CaMn2Sb2 (P-3m1) by PBEsol (remark: not the ground state) => volume per atom 22.9 Å^3/atom
NbPt (P4/mmm, no. 123) by PBEsol => average DOS within approximately ±0.4 eV of the Fermi level 0.614 states/eV per atom
LaFeCN (P4/nmm, no. 129), (100) surface plane, 5.4-Å-thick slab by MS1 (remark: doubtful: it includes the strain energy of another functional's geometry) => E_surf 1.41 J/m^2
Mo12PtSi3 (Pmmm, no. 47), neutral molybdenum vacancy (V_Mo) (site 5 of 5), 32-atom simulation cell by r2SCAN => average displacement of first-nearest-neighbor atoms away from the defect site -0.027 Å, largest host-atom relaxation distance 0.164 Å
Ag2HgGeSeTe3 (Cm, no. 8), (010) surface plane, 8.9-Å-thick slab by optB88-vdW (remark: doubtful: it includes the strain energy of another functional's geometry) => E_surf 0.44 J/m^2
CaScPt2Ga2 (P-3m1, no. 164) by PBEsol => average DOS within approximately ±0.4 eV of the Fermi level 0.588 states/eV per atom
ordered Sc2Cd0.5Zn0.5O4 (F-43m, no. 216), neutral oxygen vacancy (V_O) (next to 1 Cd and 3 Sc), 28-atom simulation cell, with respect to the elemental phases by TM (remark: doubtful: it includes the strain energy of another functional's geometry) => formation energy E_f 4.84 eV
Ca4AuGa3 (Pmm2, no. 25) by r2SCAN => unit-cell parameter a 4.142 Å, unit cell dimension b 4.409 Å, c-axis length 11.31 Å
BaZnCdGa2 (C2, no. 5) by optB88-vdW => calculated Eg 0.00 eV
La3Al4GaSnO14 (C2, no. 5) by MACE-MPA-0 (machine-learned potential) => volume per atom 13.2 Å^3/atom
TiRhSi (Pnma, no. 62), (100) surface plane, 12.4-Å-thick slab by r2SCAN => average DOS within approximately ±0.2 eV of the Fermi level 0.677 states/eV per atom
Ag5In3 (P3m1, no. 156), nickel atom occupying a silver lattice site (Ni_Ag) (site 3 of 5), 1-in-20 replacement by PET-OMat-S (machine-learned potential) => ΔE_sub 1.00 eV